First-principles data

* Ca3CoRhO6 (space group P-1): r2SCAN+U bulk over shear modulus 2.25, longitudinal sound speed 6.48 km/s, transverse sound speed 3.42 km/s, mean sound speed 3.83 km/s, Debye temperature 500 K, minimum lattice thermal conductivity 1.4 W/(m K)
* tetragonal YSc2Ga (space group P4/mmm, tetragonal): r²SCAN formation energy -0.29 eV per atom